Simulation summary

A surface Ru atom (bonded to 9 Ru, and to N of the adsorbate; 1.2 Å below the adsorbate-free surface's top heavy atom) beside intact adsorbed (3-aminopropyl)triethoxysilane on Ru(0001), with a quarter layer of O in hcp hollows (2×2) (coverage 0.57 per nm²) was studied in r2SCAN on r2SCAN+rVV10 geometries, where its ground-state QTAIM charge of Ru equals 0.13 e and its Bader charge of Ru with the core hole (hole charge included) equals -0.17 e.